Computed values

Within DFT-r2SCAN, a Ni<sub>i</sub> center in Zr<sub>15</sub>N<sub>16</sub> (space group P-1, no. 2) is found to have a binding energy of one added Ni atom of -1.02 eV, a volume that one added Ni atom takes up of 2.6 Å³ and a change of the cell's net moment with one Ni atom added of 0.00 μB.

Within DFT-r2SCAN, a Ni<sub>i</sub> center in Pd<sub>3</sub>Sn<sub>4</sub> (space group C2/m, no. 12) is found to have a binding energy of one added Ni atom of 0.19 eV, a volume that one added Ni atom takes up of 5.5 Å³ and a change of the cell's net moment with one Ni atom added of 0.00 μB.

Within DFT-r2SCAN, interstitial Ni in ScO (space group Pmmn) is found to have a binding energy of one added Ni atom of -1.16 eV, a volume that one added Ni atom takes up of 12.9 Å³ and a change of the cell's net moment with one Ni atom added of 1.74 μB.

Within DFT-r2SCAN, a Ni<sub>i</sub> center in Sc<sub>4</sub>C<sub>3</sub> (space group I-43d, no. 220) (remark: with the framework broken) is found to have a binding energy of one added Ni atom of -2.52 eV.

A Ni<sub>i</sub> center in Ba<sub>3</sub>Nb<sub>16</sub>O<sub>23</sub> (space group Cmmm, no. 65) was studied in DFT-r2SCAN, where its binding energy of one added Ni atom equals -3.19 eV, its volume that one added Ni atom takes up equals 8.5 Å³ and its change of the cell's net moment with one Ni atom added equals 1.01 μB.

Within DFT-r2SCAN, a Ni<sub>i</sub> center in Dy<sub>2</sub>FeN<sub>3</sub> (space group Immm, no. 71) (remark: 4f moments left out) is found to have a binding energy of one added Ni atom of -3.38 eV, a volume that one added Ni atom takes up of 12.2 Å³ and a change of the cell's net moment with one Ni atom added of 0.00 μB.

A Ni<sub>i</sub> center in MgTa<sub>2</sub>N<sub>4</sub> (space group Cmcm, no. 63) was studied in DFT-r2SCAN, where its binding energy of one added Ni atom equals -1.31 eV, its volume that one added Ni atom takes up equals 11.8 Å³ and its change of the cell's net moment with one Ni atom added equals 0.00 μB.

Interstitial Ni in Ba2Pd5Au12 (space group R-3m) was studied in DFT-r2SCAN, where its binding energy of one added Ni atom equals -1.43 eV, its volume that one added Ni atom takes up equals 17.9 Å³ and its change of the cell's net moment with one Ni atom added equals 1.59 μB.